Compound	Symmetry	Theory	Mean distance between the Pt site and its first-shell neighbors [Å]
NiPt7Ge4	#12	DFT-PBEsol	2.876
Pt4Zr2HfAs4	#6	DFT-r2SCAN	2.798
Pt2PdAsTe	#11	DFT-r2SCAN	2.838
Zn2Pt4Sc3	#12	DFT-r2SCAN	2.937
Pt10Mg2As3P	#5	DFT-PBEsol	2.737